BEEF-vdW on rescaled rev-vdW-DF2 geometries run on Zr_Si in TaSi2(10-12) (Si termination, depth 1.9 Å), Zr relaxes off the site (remark: the same calculation in rev-vdW-DF2 missed its lab check on pure metals; a host atom moved far off its site) finished: substitutional energy of Zr at the Si site (μ_Zr and μ_Si from the pure solids) = 1.95 eV, impurity segregation energy, E(this site) − E(same site type 4.2 Å deep) = 0.13 eV
BEEF-vdW on rescaled rev-vdW-DF2 geometries run on Sb_Ti in C49-TiSi2(021) (Si termination, site depth 4.2 Å), axes a < c < b (remark: the same calculation in rev-vdW-DF2 missed its lab check on pure metals; the real surface would probably be partly covered by its own adatoms) finished: E_form(Sb_Ti) with respect to SbH3(g) − 3/2 H2(g) and solid Ti = 4.56 eV